Compound, Symmetry, Case, Theory, Remark, Result
4H-silicon carbide, "P6₃mc, no. 186", "(Be_Si + Oᵢ) complex, 4H polytype, charge -2, on the Si site with 4 C at 1.89 to 1.90 Å, atom: C with 1 O at 1.43 Å and 3 Si at 1.82 to 1.86 Å, 1.4 Å from the defect", r²SCAN ΔSCF, such values missed their lab check, core-level C 1s binding-energy shift (relative to the same site in the perfect crystal) -0.34 eV; core-level C 1s binding-energy shift (relative to the mean over C's sites in the perfect crystal) -0.37 eV; initial-state part of the C 1s shift (relative to the same site in the perfect crystal) -0.47 eV; final-state (screening) part of the C 1s shift (relative to the same site in the perfect crystal) 0.13 eV
bare Ge(100) p(2×2) surface with tilted dimers, -, "C atom (in C8H13Pt; bonded to H, 2 C and Pt; one of 4 alike) of reacted Pt(MeCp)Me3 (split into C8H13Pt (on Ge) and CH3 (on Ge)), coverage 0.78 × 10¹⁴ cm⁻²", r²SCAN ΔSCF on r²SCAN+rVV10 geometries, not checked against measurements; other products may be lower, "core-level C 1s binding-energy shift (relative to C bonded to H, 2 C and Pt in gaseous Pt(MeCp)Me3, a mean over 4 such atoms) -0.73 eV; initial-state part of the C 1s shift (relative to C bonded to H, 2 C and Pt in gaseous Pt(MeCp)Me3, a mean over 4 such atoms) 0.89 eV; final-state (screening) part of the C 1s shift (relative to C bonded to H, 2 C and Pt in gaseous Pt(MeCp)Me3, a mean over 4 such atoms) -1.62 eV"
"TiN(111), with a full layer of NH in the places of the next N", -, "C atom (bonded to H and 2 C) of intact adsorbed hexafluoroacetylacetone (enol), coverage 1.08 per nm²", r²SCAN ΔSCF on r²SCAN+rVV10 geometries, not checked against measurements; an idealized termination; a bond of the surface opens, "core-level C 1s binding-energy shift (relative to C bonded to H and 2 C in gaseous Hhfac, after adding the adsorbate-free surface's work function) -4.36 eV; initial-state part of the C 1s shift (relative to C bonded to H and 2 C in gaseous Hhfac, after adding the adsorbate-free surface's work function) -2.36 eV; final-state (screening) part of the C 1s shift (relative to C bonded to H and 2 C in gaseous Hhfac, after adding the adsorbate-free surface's work function) -2.00 eV"
α-cristobalite SiO₂(101) surface with 4.9 single silanol groups per nm², -, "C atom (in C12H15Hf; bonded to H, 2 C and Hf; one of 8 alike) of the adsorbed product of the step O-Hf(MeCp)2(OMe)* → O-HfH(MeCp)2* + H2C=O (earlier: Hf(MeCp)2Me(OMe) binds at O-H and loses Me as CH4), coverage 0.61 × 10¹⁴ cm⁻²", r²SCAN ΔSCF on r²SCAN+rVV10 geometries, not checked against measurements; the product may have lower forms, "core-level C 1s binding-energy shift (relative to C bonded to H, 2 C and Hf in gaseous Hf(MeCp)2Me(OMe), a mean over 4 such atoms) 0.44 eV; initial-state part of the C 1s shift (relative to C bonded to H, 2 C and Hf in gaseous Hf(MeCp)2Me(OMe), a mean over 4 such atoms) 0.93 eV; final-state (screening) part of the C 1s shift (relative to C bonded to H, 2 C and Hf in gaseous Hf(MeCp)2Me(OMe), a mean over 4 such atoms) -0.49 eV"
bare monoclinic HfO2(001), -, "C atom (bonded to 3 H and Al; C-Al 1.95 Å) of intact adsorbed AlMe3, coverage 0.95 per nm²", PBEsol ΔSCF on r²SCAN+rVV10 geometries, "not checked against measurements; the surface is metastable, as it has a lower form; at best metastable, as a reacted form is lower", core-level C 1s binding-energy shift (relative to C bonded to 3 H and Al in gaseous AlMe3) -1.01 eV
pristine NiSi(010) in the Pnma setting with b as the smallest lattice parameter, -, "C atom (in C4H9S; bonded to 3 H and C) of reacted BuSH (split into C4H9S (on Si) and H (on Si)), coverage 0.89 × 10¹⁴ cm⁻²", RPBE ΔSCF on r²SCAN+rVV10 geometries, "not checked against measurements; the thin slab distorts; the surface is metastable, as it has a lower form; other products may be lower; the hole is probably overscreened in this small cell", "core-level C 1s binding-energy shift (relative to C bonded to 3 H and C in gaseous BuSH, after adding the adsorbate-free surface's work function) -0.85 eV"
SiO₂ on the {0001} faces of 4H-SiC (structural model 3), -, C atom (bonded to 3 Si at 1.87 to 2.00 Å and 1 P at 1.90 Å; bonded to the added P; 1.3 Å into the 4H-SiC from the interface at the Si face (0001) of 4H-SiC) at a Si dangling bond (backed by three C) with P in place of the Si (charge 0; 0.5 Å into the 4H-SiC from the interface at the Si face (0001) of 4H-SiC) in a stack, PBEsol ΔSCF on HSE06 geometries, atoms' shifts narrowly missed their lab check; one small model of the interface, core-level C 1s binding-energy shift (relative to the mean line inside the 4H-SiC without the defect) 0.45 eV; initial-state part of the C 1s shift (relative to the mean line inside the 4H-SiC without the defect) 0.58 eV; final-state (screening) part of the C 1s shift (relative to the mean line inside the 4H-SiC without the defect) -0.13 eV
H-covered Si(100)-p(2×1) with all dimers doubly occupied (one H per dimer Si), -, "C atom (in C2HCoO2; bonded to O and Co; one of 2 alike) of the adsorbed product of the step Si-H* + CoCp(CO)2 → Si-Co(CO)2* + CpH, coverage 0.85 × 10¹⁴ cm⁻²", HSE06 ΔSCF on r²SCAN+rVV10 geometries, "not checked against measurements; the product may have lower forms; less sure, as electrons probably drifted into a level that the hole pulls down", core-level C 1s binding-energy shift (relative to C bonded to O and Co in gaseous CoCp(CO)2) -1.90 eV
"Ru(0001), with a quarter layer of O in hcp hollows (2×2)", -, "C atom (bonded to O and Cr; one of 3 alike) of intact adsorbed Cr(CO)6, coverage 0.99 per nm²", PBEsol ΔSCF on r²SCAN+rVV10 geometries, "not checked against measurements; at best metastable, as a reacted form is lower", "core-level C 1s binding-energy shift (relative to C bonded to O and Cr in gaseous Cr(CO)6, after adding the adsorbate-free surface's work function) -1.99 eV"
clean m-ZrO₂(1̄11), -, "C atom (in C3H9Si; bonded to 3 H and Si; one of 3 alike) of the adsorbed product of the step SiMe3(NMe2) → SiMe3* + NMe2*, coverage 0.75 × 10¹⁴ cm⁻²", r²SCAN ΔSCF on r²SCAN+rVV10 geometries, not checked against measurements; the product may have lower forms, core-level C 1s binding-energy shift (relative to C bonded to 3 H and Si in gaseous SiMe3(NMe2)) -0.29 eV
β-Si₃N₄(0001) carrying 6.0 F nm⁻² and 6.0 NH nm⁻², -, "C atom (in C2H6N; bonded to 3 H and N; one of 2 alike) of reacted Zr(NMe2)4 (split into C6H18FN3Zr (with F from the slab, with no bond to the surface) and C2H6N (on Si)), coverage 0.67 × 10¹⁴ cm⁻²", r²SCAN ΔSCF on r²SCAN+rVV10 geometries, not checked against measurements; other products may be lower, "core-level C 1s binding-energy shift (relative to C bonded to 3 H and N in gaseous Zr(NMe2)4, a mean over 8 such atoms) -0.08 eV; initial-state part of the C 1s shift (relative to C bonded to 3 H and N in gaseous Zr(NMe2)4, a mean over 8 such atoms) 0.83 eV; final-state (screening) part of the C 1s shift (relative to C bonded to 3 H and N in gaseous Zr(NMe2)4, a mean over 8 such atoms) -0.91 eV"
MgO with a hydroxylated (111) face carrying bridging OH at an areal density of 13.1 nm⁻², -, "C atom (in C5H7O2, which has no bond to the surface; bonded to O and 2 C; one of 2 alike) of reacted acetylacetone (enol) (split into C5H7O2 (with no bond to the surface) and H (on O)), coverage 1.09 × 10¹⁴ cm⁻²", r²SCAN ΔSCF on r²SCAN+rVV10 geometries, "not checked against measurements; other products may be lower; less sure, as electrons probably drifted into a level that the hole pulls down", "core-level C 1s binding-energy shift (relative to C bonded to O and 2 C in gaseous Hacac, C-O 1.25 Å, C-C 1.43 to 1.50 Å) -2.68 eV; final-state (screening) part of the C 1s shift (relative to C bonded to O and 2 C in gaseous Hacac, C-O 1.25 Å, C-C 1.43 to 1.50 Å) -0.99 eV"
bare amorphous InGaZnO4, -, "C atom (in C5HF6O2; bonded to 3 F and C; one of 2 alike) of reacted hexafluoroacetylacetone (enol) (split into C5HF6O2 (on In and Zn) and H (on O)), coverage 0.86 per nm²", PBEsol ΔSCF on r²SCAN+rVV10 geometries, "not checked against measurements; one small patch, and a learned potential made the glass; other products may be lower; less sure, as electrons probably drifted into a level that the hole pulls down", "core-level C 1s binding-energy shift (relative to C bonded to 3 F and C in gaseous Hhfac, a mean over 2 such atoms) -0.92 eV"
Cu₂O(111) (clean surface), -, "C atom (in C4H10Al; bonded to 2 H, C and Al; one of 2 alike) of reacted AlEt3 (split into C4H10Al (on Cu and O) and C2H5O (with O from the slab, with no bond to the surface)), coverage 0.81 × 10¹⁴ cm⁻²", r²SCAN ΔSCF on r²SCAN+rVV10 geometries, "not checked against measurements; another termination may be more stable; the surface is metastable, as it has a lower form; other products may be lower", "core-level C 1s binding-energy shift (relative to C bonded to 2 H, C and Al in gaseous AlEt3) -0.31 eV; initial-state part of the C 1s shift (relative to C bonded to 2 H, C and Al in gaseous AlEt3) 1.08 eV; final-state (screening) part of the C 1s shift (relative to C bonded to 2 H, C and Al in gaseous AlEt3) -1.39 eV"
surface-hydroxylated anatase TiO₂(001) (4.7 OH_t/nm²), -, "C atom (in C8H19O3Ti; bonded to 3 H and C; one of 6 alike) of the adsorbed product of the step O-Ti(OtBu)3* + H2O → O-Ti(OH)(OtBu)2* + tBuOH (earlier: Ti(OtBu)4 binds at O-H and loses OtBu as tBuOH), coverage 0.78 × 10¹⁴ cm⁻²", PBEsol ΔSCF on r²SCAN+rVV10 geometries, not checked against measurements; the real surface's full reconstruction is left out; the product may have lower forms, core-level C 1s binding-energy shift (relative to C bonded to 3 H and C in gaseous Ti(OtBu)4) 0.03 eV
hydroxyl-covered wurtzite-type ZnO(0001) bearing 5.6 bridge-bonded OH groups per square nanometer, -, "C atom (in C4H12InN2; bonded to 3 H and N; C-N 1.44 Å; one of 2 alike) of the adsorbed product of the step O-H* + In(NMe2)3 → O-In(NMe2)2* + HNMe2, coverage 0.92 × 10¹⁴ cm⁻²", r²SCAN ΔSCF on r²SCAN+rVV10 geometries, not checked against measurements; the slab has an unscreened polarization field; the product may have lower forms, core-level C 1s binding-energy shift (relative to C bonded to 3 H and N in gaseous In(NMe2)3) -2.53 eV; initial-state part of the C 1s shift (relative to C bonded to 3 H and N in gaseous In(NMe2)3) -1.71 eV; final-state (screening) part of the C 1s shift (relative to C bonded to 3 H and N in gaseous In(NMe2)3) -0.82 eV
bare amorphous Al2O3, -, "C atom (in C4H12NSi; bonded to 3 H and N; one of 2 alike) of reacted SiMe3(NMe2) (split into C4H12NSi (on Al and O) and CH3 (on Al)), coverage 0.90 per nm²", r²SCAN ΔSCF on r²SCAN+rVV10 geometries, "not checked against measurements; one small patch, and a learned potential made the glass; other products may be lower", core-level C 1s binding-energy shift (relative to C bonded to 3 H and N in gaseous SiMe3(NMe2)) 0.55 eV; initial-state part of the C 1s shift (relative to C bonded to 3 H and N in gaseous SiMe3(NMe2)) 1.46 eV; final-state (screening) part of the C 1s shift (relative to C bonded to 3 H and N in gaseous SiMe3(NMe2)) -0.91 eV
hydroxylated (111) surface of bixbyite-type In₂O₃ with a bridging OH coverage of 3.4 nm⁻², -, "C atom (in C2F3O2; bonded to 3 F and C) of the adsorbed product of the step OH* + CF3COOH → O2CCF3* + H2O, coverage 0.56 × 10¹⁴ cm⁻²", PBEsol ΔSCF on r²SCAN+rVV10 geometries, not checked against measurements; the product may have lower forms, core-level C 1s binding-energy shift (relative to C bonded to 3 F and C in gaseous CF3COOH) -2.22 eV
bare W(110), -, "C atom (bonded to 2 H and C, and to 3 W of the surface; one of 2 alike) of intact adsorbed (2,4-dimethylpentadienyl)(ethylcyclopentadienyl)ruthenium, coverage 0.88 per nm²", PBEsol ΔSCF on r²SCAN+rVV10 geometries, "not checked against measurements; partly dissociated, with a bond stretched by over 18%", "core-level C 1s binding-energy shift (relative to C bonded to 2 H, C and Ru in gaseous Ru(EtCp)(dmpd), after adding the adsorbate-free surface's work function) 0.35 eV"
bare Al(111) surface, -, "C atom (bonded to 2 F and C, and to Al of the surface; one of 2 alike) of intact adsorbed hexafluorobutadiene, coverage 0.91 × 10¹⁴ cm⁻²", RPBE ΔSCF on r²SCAN+rVV10 geometries, "not checked against measurements; at best metastable, as a reacted form is lower", "core-level C 1s binding-energy shift (relative to C bonded to 2 F and C in gaseous C4F6, after adding the adsorbate-free surface's work function) -4.17 eV"
bare Mo(110) surface, -, "C atom (bonded to H, O and 2 C; one of 4 alike) of intact adsorbed Ti(OiPr)4, coverage 0.65 × 10¹⁴ cm⁻²", r²SCAN ΔSCF on r²SCAN+rVV10 geometries, not checked against measurements, "core-level C 1s binding-energy shift (relative to C bonded to H, O and 2 C in gaseous Ti(OiPr)4, after adding the adsorbate-free surface's work function) -0.38 eV; initial-state part of the C 1s shift (relative to C bonded to H, O and 2 C in gaseous Ti(OiPr)4, after adding the adsorbate-free surface's work function) 1.69 eV; final-state (screening) part of the C 1s shift (relative to C bonded to H, O and 2 C in gaseous Ti(OiPr)4, after adding the adsorbate-free surface's work function) -2.07 eV"
bare Pd(111), -, "C atom (bonded to H and 2 O) of intact adsorbed HCOOH, coverage 0.95 per nm²", PBEsol ΔSCF on r²SCAN+rVV10 geometries, not checked against measurements, "core-level C 1s binding-energy shift (relative to C bonded to H and 2 O in gaseous HCOOH, after adding the adsorbate-free surface's work function) -2.78 eV"
"bare Si0.5Ge0.5(100), with buckled dimers (p(2×2))", -, "C atom (in CH3In; bonded to 3 H and In) of reacted InMe3 (split into CH3In (on Ge and Si), CH3 (on Ge) and CH3 (on Si)), coverage 0.82 per nm²", r²SCAN ΔSCF on r²SCAN+rVV10 geometries, not checked against measurements; one random arrangement of the alloy; other products may be lower, core-level C 1s binding-energy shift (relative to C bonded to 3 H and In in gaseous InMe3) -0.87 eV; initial-state part of the C 1s shift (relative to C bonded to 3 H and In in gaseous InMe3) 1.17 eV; final-state (screening) part of the C 1s shift (relative to C bonded to 3 H and In in gaseous InMe3) -2.04 eV
bare Ir(111), -, "C atom (bonded to H and 2 C, and to Ir of the surface; one of 5 alike) of intact adsorbed aniline, coverage 0.98 per nm²", PBEsol ΔSCF on r²SCAN+rVV10 geometries, not checked against measurements, "core-level C 1s binding-energy shift (relative to C bonded to H and 2 C in gaseous aniline, a mean over 5 such atoms, after adding the adsorbate-free surface's work function) 0.15 eV"